First-principles data

CsCu2Br3 (Cmcm, No. 63) by WC (remark: doubtful: it relaxed to a cell whose proportions differ from the given one's by over 8%) → hole mass (harmonic mean over directions) 1.493 m_e
MgNiO2 (R-3m, No. 166) by mBJ → hole mass (harmonic mean over directions) 2.037 m_e, largest spin moment on one atom 1.767 μB
YSc2InN4 (Pmm2, No. 25), biaxial ε_∥ = +1%, (001) plane by PBEsol → hole mass (harmonic mean over directions) 0.372 m_e, energy relative to the unstrained cell 2.931 meV/atom, mean in-plane stress, positive in tension 3.971 GPa
NaMgBO3 (C2/c), +1% uniaxial strain along [100], other dimensions held by PBE → hole mass (harmonic mean over directions) 1.595 m_e, energy relative to the unstrained cell 0.676 meV/atom, uniaxial stress, positive in tension 2.327 GPa
CaMg2PBi (P3m1, No. 156), biaxial ε_∥ = +2.4%, (11-20) plane by PBE → hole mass (harmonic mean over directions) 0.193 m_e
HfSnGe2O8 (Cmm2, No. 35), +2.4% (010) biaxial strain, out-of-plane dimension fixed by mBJ → hole mass (harmonic mean over directions) 2.189 m_e
Ge3N4 (Fd-3m), on the lattice of Si3N4 by PBE → hole mass (harmonic mean over directions) 0.882 m_e
Hf2Sn2S7Se (Cm, No. 8), biaxial ε_∥ = +1%, (001) plane by PBEsol (remark: doubtful: the gap is so narrow that the bands may be inverted) → hole mass (harmonic mean over directions) 0.488 m_e
Ba3ZrTi2O9 (P4/mmm, No. 123) by PBEsol (remark: doubtful) → hole mass (harmonic mean over directions) 1.237 m_e
SnGeSb4Te8, sheet by r2SCAN → hole mass (harmonic mean over directions) 0.307 m_e
InGa3N4 (P3m1) by RPBE → hole mass (harmonic mean over directions) 0.386 m_e
MgInAlO4 (Imma, No. 74) by PBEsol → hole mass (harmonic mean over directions) 1.403 m_e
GeSi5N8 (I-4, No. 82), biaxial ε_∥ = +1%, (110) plane by PBE (remark: doubtful) → hole mass (harmonic mean over directions) 1.305 m_e, energy relative to the unstrained cell 3.093 meV/atom
BaPbHf2O6 (P4/mmm, No. 123), biaxial ε_∥ = -3%, (001) plane by LDA (remark: doubtful) → hole mass (harmonic mean over directions) 1.442 m_e
ScGaO3 (C2/c) by LDA → hole mass (harmonic mean over directions) 2.424 m_e
MgSn5O6 (P4mm, No. 99), +1.6% (001) biaxial strain, out-of-plane dimension fixed by MS2 → hole mass (harmonic mean over directions) 1.556 m_e